DFT results

Compound	Space group	System	Theory	Remark	Principal component of A(¹⁷O) with the smallest absolute value [MHz]	¹⁷O HFC principal value A_ii (second largest in magnitude) [MHz]	¹⁷O A-tensor eigenvalue of largest magnitude [MHz]	Core-polarization contribution to the ¹⁷O isotropic hyperfine coupling constant [MHz]
ferroelectric orthorhombic HfO2	-	F at the O position neighboring Sc at the Hf position (F_{O}–Sc_{Hf}), charge -1, spin 1/2, on the O site with 3 Hf at a mean 2.10 Å, about C1 symmetry, nucleus: O with 4 Hf at 2.11 to 2.25 Å, 2.25 Å from the atom with the most spin	HSE06	this charge is never the stable one; the electron may be partly the host's own	-7.44	-7.84	-28.2	4.58
monoclinic ZrO2	-	Ru at the Zr position (Ru_{Zr}), charge 0, spin 1, about C1 symmetry, nucleus: O with 1 Ru at 1.89 Å and 2 Zr at 2.11 to 2.21 Å, 1.89 Å from the atom with the most spin	HSE06	-	8.82	-9.81	-17.8	10.5
α-Al2O3	-	N at the O position neighboring Si at the Al position (N_{O}–Si_{Al}), charge -1, spin 1/2, about C1 symmetry, nucleus: O with 3 Al at 1.77 to 1.89 Å, 2.49 Å from the atom with the most spin	HSE06	this charge is never the stable one	-88.2	-88.3	-126	8.79
MgO	Fm-3m	Os on Mg's site, charge +2, spin 1, about D4h symmetry, nucleus: O with 6 Mg at 2.09 to 2.13 Å, 3.62 Å from the atom with the most spin, mean of 8 alike	HSE06	-	-0.04	0.07	-0.52	0.05